Computed values

Within r2SCAN+U+rVV10, Y$_{7}$CoI$_{12}$ in R$\bar{3}$, no. 148 is found to have a formation enthalpy of -1.35 eV atom⁻¹. NaMoSe$_{2}$ in P$\bar{1}$, no. 2 (spin polarization neglected) was studied in r²SCAN, where its formation enthalpy equals -0.86 eV atom⁻¹. Within r²SCAN, NaPrTc$_{2}$O$_{6}$ in R32, no. 155 is found to have a formation enthalpy of -2.25 eV atom⁻¹. Gd$_{2}$Ir$_{5}$SnB$_{2}$ in P4/mbm, no. 127 was studied in r²SCAN, where its formation enthalpy equals -0.70 eV atom⁻¹. Within r2SCAN+U, MgVSiO$_{4}$ in Cmcm, no. 63 is found to have a formation enthalpy of -2.81 eV atom⁻¹. K$_{2}$CoS$_{2}$ in Ibam, no. 72 was studied in GGA-PBE, where its formation enthalpy equals -0.81 eV atom⁻¹. BaPa$_{2}$O$_{6}$ in P$\bar{3}$m1, no. 164 was studied in r²SCAN, where its formation enthalpy equals -3.79 eV atom⁻¹. Within r²SCAN, Mn$_{3}$Fe$_{4}$Co in R$\bar{3}$m, no. 166 is found to have a formation enthalpy of 0.15 eV atom⁻¹. Within r²SCAN, CsLa$_{2}$CuSe$_{6}$ in C2/m, no. 12 is found to have a formation enthalpy of -1.51 eV atom⁻¹. Cs2Ga2Sn3O10 in C2/m was studied in r²SCAN, where its formation enthalpy equals -1.89 eV atom⁻¹. Within r²SCAN, HgOs$_{3}$O$_{9}$ in P6/mmm, no. 191 is found to have a formation enthalpy of -1.00 eV atom⁻¹. MgSiF$_{6}$ in P312, no. 149 was studied in r2SCAN0, where its formation enthalpy equals -3.62 eV atom⁻¹.